HSE06+D3(BJ) run on delafossite CuInO2 [R-3m], Hg substituting for In, 1 in 7 finished: calculated widest DOS gap near the Fermi level EF = 0.913 eV, calculated energy separation between the highest filled and lowest empty states = 0.000 eV, total spin moment per cell = 1 Bohr magnetons, max. atomic spin moment ms = 0.184 Bohr magnetons
PBEsol run on In2AlGaAs3Sb [#6] finished: length of lattice vector a = 6.913 angstrom, cell length b = 4.204 angstrom, c-axis length = 7.361 angstrom